Computed values

r2SCAN+rVV10 gives Pu2HCl8 (P-1, No. 2) a saturation magnetic polarisation J_s of 0.38 T. r2SCAN+rVV10 gives CuRh2F11 (Iba2, No. 45) a saturation magnetic polarisation J_s of 0.24 T. DFT (r2SCAN) gives Rb2KHg3F12 (P-1, No. 2) a saturation magnetic polarisation J_s of 0.034 T. r2SCAN+U+rVV10 predicts that Cs6Co3Br14 (P1, No. 1) has a saturation magnetic polarisation J_s of 0.094 T and a spin polarization of the density of states at the Fermi level of 90 %. DFT (r2SCAN) predicts that CrNi4 (Immm) has a saturation magnetic polarisation J_s of 0.47 T and a spin polarization of the density of states at the Fermi level of -50 %. DFT (r2SCAN) gives Ti3VFe2 (P4/mmm, No. 123) a saturation magnetic polarisation J_s of 0.047 T and a spin polarization of the density of states at the Fermi level of -11 %. r2SCAN+U gives PbCuIrO5 (C2/m, No. 12) a saturation magnetic polarisation J_s of 0.11 T and a spin polarization of the density of states at the Fermi level of 2 %. r2SCAN+rVV10 gives K2NpSnBr8 (P2/m, No. 10) a saturation magnetic polarisation J_s of 0.079 T.